{"compound": "H-Si(111) with one Si-H bond on each topmost Si atom", "system": "recoil ejection of SiH from the surface, kick 25° from the outward normal at a random open azimuth to the group SiH as a whole, which has 3 Si-Si bonds to the surface and whose Si lies 1.50 Å below the highest atom, 1.15 nm² cell at 0 K", "method": "r²SCAN molecular dynamics", "remark": "this method missed its lab check on differences between elements' cohesive energies", "minimum recoil energy for ejection [eV]": 9.77, "ratio of the recoil energy threshold to the removal energy with atoms held fixed": 1.41}